DFT results

- As$_{5}$P$_{3}$ [P1], ordered, space group P1, 42% unlike pairs: vdW-DF-cx (remark: doubtful: it includes the strain energy of another functional's geometry) energy relative to the P1 order with 75% unlike pairs -10.29 meV/atom